monoclinic ScInZnSe$_{3}$ (scandium indium zinc selenide) [P2$_{1}$/m, #11], (010) surface, film 7.7 angstroms in thickness | PBEsol | E$_{surf}$ 0.45 J/m^2
tetragonal YNi$_{2}$Sb$_{2}$ (yttrium nickel antimonide) [P4/nmm, #129], (100) surface, film 4.4 angstroms in thickness | MACE-MPA-0 (machine-learned potential) | E$_{surf}$ 0.66 J/m^2